Computed values

Task: estimate the Tersoff (force field) result for GeSi3 [P3m1] (+0.8% uniaxial strain along [0001]).
Answer: softest optical mode frequency at q = 0 (negative if unstable) 145.9 1/cm

Q: What does PET-MAD-S 1.6 (machine-learned potential) give for C3Ge2Si5 [I-4m2, tetragonal]?
A: The softest optical mode frequency at q = 0 (negative if unstable) is 100.9 1/cm.

Task: estimate the GGA-PBEsol result for SSeZn2 [P-4m2, tetragonal].
Answer: softest optical mode frequency at q = 0 (negative if unstable) 77.99 1/cm, ⟨ε_∞⟩ 6.736 and long-wavelength refractive index n_∞ averaged over polarisation directions 2.595

Q: What does rev-vdW-DF2 give for a 2D sheet of plumbous oxide?
A: The softest optical mode frequency at q = 0 (negative if unstable) is 50.60 1/cm.

Q: What does non-SCC DFTB (tight binding) give for beta-trisilicon tetranitride [P63/m, hexagonal] (biaxially strained by +2.4% in the (0001) plane)?
A: The softest optical mode frequency at q = 0 (negative if unstable) is 149.9 1/cm.

Q: What does r²SCAN give for BeO4Te [I-4, tetragonal] (+3.6% shear deformation between [100] and [001])?
A: The softest optical mode frequency at q = 0 (negative if unstable) is 157.0 1/cm, the ⟨ε_∞⟩ is 2.862 and the long-wavelength refractive index n_∞ averaged over polarisation directions is 1.692.

Task: estimate the GGA-PBE result for WO2 [P21/c] (on the lattice of TiO2).
Answer: softest optical mode frequency at q = 0 (negative if unstable) -366.1 1/cm

Q: What does Stillinger-Weber (force field) give for cadmium(II) telluride [P6422, hexagonal]?
A: The softest optical mode frequency at q = 0 (negative if unstable) is 22.38 1/cm.

Task: estimate the GGA-PBE result for hafnium(IV) silicate [F-43m, cubic] (biaxially strained by +2% in the (001) plane).
Answer: softest optical mode frequency at q = 0 (negative if unstable) 74.60 1/cm and ⟨ε_∞⟩ 2.238
In experiments on unstrained HfSiO4 (phase not stated), the electronic permittivity is 3.8.

Task: estimate the MACE-MPA-0 (machine-learned potential) result for GeHfO14Sc4Si2 [Cm, monoclinic].
Answer: softest optical mode frequency at q = 0 (negative if unstable) 38.27 1/cm

Q: What does MACE-MPA-0 (machine-learned potential) give for GaIn4P5 [R3m, rhombohedral]?
A: The softest optical mode frequency at q = 0 (negative if unstable) is 41.01 1/cm.

Task: estimate the PET-OMat-S (machine-learned potential) result for SiGe [P3m1] (-0.75% uniaxial strain along [0001]).
Answer: softest optical mode frequency at q = 0 (negative if unstable) 46.63 1/cm

Q: What does GGA-PBEsol give for cubic strontium titanium oxide [Pm-3m, cubic] (-3% [001] uniaxial strain, lateral dimensions fixed)?
A: The softest optical mode frequency at q = 0 (negative if unstable) is -109.7 1/cm and the ⟨ε_∞⟩ is 6.327.
As measured, unstrained SrTiO3 (Pm-3m) has an electronic permittivity of 6.1 (refractive index squared).

Task: estimate the GFN1-xTB (tight binding) result for InAl7P5As3 [Cm].
Answer: softest optical mode frequency at q = 0 (negative if unstable) 43.95 1/cm

Q: What does PET-OMAD-S (machine-learned potential) give for HfN4TaZr2 [P3m1, trigonal]?
A: The softest optical mode frequency at q = 0 (negative if unstable) is 50.99 1/cm.

Q: What does GGA-PBE give for Ba2O6SnZr [P4/mmm, tetragonal] (3 GPa)?
A: The softest optical mode frequency at q = 0 (negative if unstable) is 86.83 1/cm and the ⟨ε_∞⟩ is 4.664.